DFT results

Formula & Symmetry & System & Method & Remark & Formation energy from the elements [eV atom⁻¹] \\
\hline
Co$_{12}$HfTiSi$_8$ & P-6m2, hexagonal & - & PET-OMat-S (machine-learned potential) & - & -0.60 \\
MgCdSn8Te10 & P4/m & - & DFT-LDA & doubtful: it includes the strain energy of another functional's geometry & -0.33 \\
ZrTaW$_2$C$_4$ & P2$_1$/m, monoclinic & - & r2SCAN+D3(BJ)+SOC & doubtful: it includes the strain energy of another functional's geometry & -0.39 \\
KNa$_2$Sb & Fm-3m, cubic & - & rev-vdW-DF2 & doubtful: it includes the strain energy of another functional's geometry & -0.46 \\
BaSr2CaO4 & P4/mmm & - & SevenNet-0 (machine-learned potential) & - & -2.66 \\
Ca$_2$Mg$_2$Cu & R-3m, rhombohedral & - & DFT (PBEsol) & - & -0.04 \\
TiCoSi$_4$ & R-3m, rhombohedral & - & optB86b-vdW & doubtful: it includes the strain energy of another functional's geometry & -0.40 \\
CaZn$_2$AlSi & Imm2, orthorhombic & - & r2SCAN meta-GGA & - & -0.37 \\
Sc2TeSeCl2 & C2/c & - & PET-MAD-S 1.6+D3(BJ) (machine-learned potential) & - & -2.05 \\
InMnI3 & C2/m & - & BEEF-vdW & not the ground state; doubtful: it includes the strain energy of another functional's geometry & -0.67 \\
Au$_3$In$_5$Sb & Imm2, orthorhombic & - & r2SCAN meta-GGA & - & -0.25 \\
Fr$_3$Ag$_3$Sb$_2$ & R-3m, rhombohedral & - & N12 & - & -0.21 \\
ZrTiSi & I4/mmm & - & OFR2 & doubtful: it includes the strain energy of another functional's geometry & -0.77 \\
LiFeSn2O6 & R3 & - & r2SCAN meta-GGA & - & -1.87 \\
Ta3Nb2Au & P4/mmm & - & r2SCAN-L & doubtful: it includes the strain energy of another functional's geometry & 0.00 \\
Sr3In2As4 & C2/m & - & DFT (PBEsol) & - & -0.80 \\
Ca$_3$Cu$_3$Ga$_6$SnSi$_2$ & C2, monoclinic & - & r2SCAN meta-GGA & - & -0.38 \\
OsIn$_3$ & P4$_2$/mnm, tetragonal & - & AM05 & - & 0.03 \\
In$_2$AlAs$_3$ & C2, monoclinic & - & SOGGA & doubtful: it includes the strain energy of another functional's geometry & -0.21 \\
Ta$_5$Ti$_3$Si$_8$ & Cm, monoclinic & - & optB88-vdW & doubtful: it includes the strain energy of another functional's geometry & -0.45 \\
Nb$_6$CuAs$_2$ & P-62m, hexagonal & - & r2SCAN meta-GGA & - & -0.33 \\
Zr$_2$PtGeSi & C2/m, monoclinic & - & DFT-LDA & doubtful: it includes the strain energy of another functional's geometry & -1.05 \\
W2Pt3Pd & Pmm2 & - & r2SCAN meta-GGA & - & -0.29 \\
CdHgZn$_6$Te$_3$Se$_5$ & Cm, monoclinic & - & AM05 & doubtful: it includes the strain energy of another functional's geometry & -0.38 \\
BaSr3Rh4Co4Sn8 & I4mm & - & r2SCAN meta-GGA & - & -0.36 \\
In$_3$Al$_2$P$_4$Sb & R3m, rhombohedral & - & DFT-LDA & doubtful: it includes the strain energy of another functional's geometry & -0.24 \\
SnZnSSe & R3m, rhombohedral & sheet, number of layers: 1 & DFT-LDA & doubtful: it includes the strain energy of another functional's geometry & -0.42 \\
Zr$_2$WTiTe$_8$ & C2/m, monoclinic & - & PET-OMat-S (machine-learned potential) & doubtful: it includes the strain energy of another functional's geometry & -0.57 \\
Sr3Zn3Ga & P-1 & - & r2SCAN meta-GGA & doubtful: it includes the strain energy of another functional's geometry & -0.28 \\
Y$_5$PtS$_4$ & I4/mmm, tetragonal & - & r2SCAN+SOC & doubtful: it includes the strain energy of another functional's geometry & -2.08 \\
CuAgIn4Sb2Se4 & C222 & - & DFT-LDA & doubtful: it includes the strain energy of another functional's geometry & -0.22 \\
VMn2As & Fm-3m & - & DFT (PBEsol) & - & -0.30 \\